DD-PBE0 on HSE06 geometries predicts that Al on Hf's site next to W on Hf's site in monoclinic HfO2 (P21/c) (charge -1, spin 1, about C1 symmetry, nucleus: Hf with 7 O at 2.03 to 2.27 Å, 3.3 Å from the atom with the most spin) (remark: hardly checked against measurements for such a metal; the isotropic part lacks core polarization) has an isotropic component of the ¹⁷⁷Hf hyperfine tensor of 4.89 MHz and a ¹⁷⁷Hf anisotropic hyperfine parameter b (A∥ = a + 2b) of 0.23 MHz.